ωB97M-V//ωB97X-D3(BJ) predicts that gaseous InH2(C2H4) (name: (ethylene)dihydridoindium) (remark: not checked against measurements) has an adiabatic electron affinity of 1.07 eV.
ωB97M-V//ωB97X-D3(BJ) predicts that the gas-phase dissociative electron attachment e⁻ + Fe(chd)(CO)2 → Fe(chd)(CO)⁻ + CO (chd: 1,3-cyclohexadiene) (remark: not checked against measurements; the double hybrid and the other functionals disagree; a ground state's spin is unsure) has a thermodynamic threshold energy at 0 K of 0.31 eV.
HSE06+rVV10 on r2SCAN+rVV10 geometries predicts that one chromium atom on free-standing monolayer 1H-MoSe2 with a vacancy of one molybdenum and all its six selenium neighbours (remark: not checked against measurements; the empty opening is metastable; assumes that the spin changes freely; leaving the opening costs more; a lower state that displaces an atom of the sheet isn't counted) has a ΔE‡ for passage through the sheet from the most stable site of 0.59 eV.
PBE0-D3(BJ)//ωB97X-D3(BJ) predicts that the gas-phase dissociative electron attachment e⁻ + Mo(NtBu)Cl → Mo(NtBu)⁻ + Cl (remark: not checked against measurements) has a thermodynamic threshold energy at 0 K of 4.41 eV.